| formula | symmetry | case | functional | orientation-averaged phonon thermal conductivity at 100 K from r²SCAN Boltzmann transport calculations [W m-1 K-1] | lattice thermal conductivity along the least conductive direction at 100 K (BTE, r2SCAN) [W m-1 K-1] | κ_L,max/κ_L,min at 100 K (r2SCAN, BTE) | mean phonon Γ/ω at 100 K (r2SCAN BTE) [%] |
|---|---|---|---|---|---|---|---|
| MgBeTe2 | I-42d | temperature: 100 | Boltzmann equation in r2SCAN+rVV10 | 55.05 | 52.28 | 1.08 | 0.07 |